Computed values

When Pt5Ir3Si8 (Pm) (under 4.5 GPa) is calculated with r2SCAN meta-GGA, the density of states within about 0.4 eV of the Fermi level is 0.169 states/eV per atom.

We ran DFT (PBE) on cubic BP (remark: doubtful: it includes the strain energy of another functional's geometry) and found that its energy relative to the wurtzite structure is -11.10 meV/atom.

We ran r2SCAN+D3(BJ) on Mo3ReS8 (Imm2) and found that its lattice constant a is 3.163 Å, its lattice constant b is 24.56 Å, its lattice constant c is 5.503 Å, its density is 5.674 g/cm³, its mean distance to the nearest neighbour is 2.390 Å and its shortest distance from Mo to its first shell of neighbours is 2.394 Å.

When AlIn3Sb2Bi2 (Fmm2) (+1% [010] uniaxial strain) is calculated with DFT (PBEsol), the density of states within about 0.2 eV of the Fermi level is 0.308 states/eV per atom.

We ran DFT (PBE) on CsCl-type AuMg and found that its energy of formation is -0.62 eV/atom.

When WN (P63mc) is calculated with revPBE, the density of states within about 0.2 eV of the Fermi level is 0.675 states/eV per atom and the mean Fermi velocity is 3.980 10⁵ m/s.

We ran PET-OMat-S (machine-learned potential) on Y2Pt2SiTe (R3m) and found that its energy of formation is -1.07 eV/atom.

When B2 IrAl is calculated with r2SCAN meta-GGA, the mean Fermi velocity is 5.045 10⁵ m/s, the Drude plasma energy (mean over directions) is 4.349 eV and the resistivity times mean free path, ρλ (mean over directions) is 24.10 10⁻¹⁶ Ω m².

We ran r2SCAN meta-GGA on HfOsSi (P-62m) (uniaxial ε_[11-20] = +2.4%, ε_⊥ = 0) (remark: doubtful: the average over energy may be far from the value at the Fermi level itself, and can even change the other way) and found that its density of states within about 0.2 eV of the Fermi level is 0.413 states/eV per atom.

When YTlO3 (R32) is calculated with HSEsol, the theoretical band gap is 2.13 eV.

When CsSb2Se6 (Fd-3m) is calculated with DFT (PBE), the density is 4.499 g/cm³, the mean distance to the nearest neighbour is 2.832 Å, the lattice constant a is 13.59 Å and the mean distance from the Sb site to its 6 nearest neighbours is 2.703 Å.

When ScInYGaN4 (P2/m) (+1.6% uniaxial strain along [100]) is calculated with revPBE, the theoretical smallest direct gap is 0.310 eV.

When Mg3Al2O6 (R3m) is calculated with PBE+D3, the theoretical band gap is 3.63 eV.

When MgZn4S4Se (R3m) (uniaxial ε_[0001] = +4.5%, ε_⊥ = 0) is calculated with DFT (PBE), the hole mass (harmonic mean over directions) is 0.569 m_e, the energy relative to the unstrained cell is 15.16 meV/atom and the uniaxial stress, positive in tension is 5.038 GPa.

When Fe4SeTe3 (P4mm) (-4.5% [100] uniaxial strain) is calculated with PBE+D3(BJ), the density of states within about 0.2 eV of the Fermi level is 0.646 states/eV per atom, the spin polarisation near the Fermi level is 18.26 %, the largest spin moment on one atom is 2.082 μB, the energy relative to the unstrained cell is 6.927 meV/atom and the uniaxial stress, positive in tension is -2.367 GPa.

We ran r2SCAN+rVV10 on Tl2Y2S3O (Pm) ((001) in-plane biaxial strain of +1%) and found that its theoretical band gap is 1.60 eV.